First-principles data

| compound | space group | theory | result |
|---|---|---|---|
| Sc5HfN4 | C2/m | r2SCAN meta-GGA | mean atomic volume 14 A^3/atom |
| (01-15)-oriented Ir2Ni3 surface | R-3m | r2SCAN meta-GGA | surface energy per unit area 2.2 J/m² |
| BiSc2O | P4/nmm | r2SCAN meta-GGA | calculated bandgap energy 0.0 eV |
| (2 0 -1)-oriented Fe2NiSe4 surface | C2/m | r2SCAN meta-GGA | r2SCAN-calculated energy of nondissociative adsorption of H2O -0.32 eV |